Within HSE06, Se on F's site in rutile MgF2 in P42/mnm is found to have a distance from the Se atom to its nearest neighbour, F (charge +5) of 1.77 Å, a displacement of the Se atom from the lattice site (charge +5) of 1.71 Å, a distance from the Se atom to its nearest neighbour, F (charge +4) of 1.78 Å, a displacement of the Se atom from the lattice site (charge +4) of 1.69 Å, a distance from the Se atom to its nearest neighbour, F (charge +3) of 1.82 Å and a displacement of the Se atom from the lattice site (charge +3) of 1.75 Å.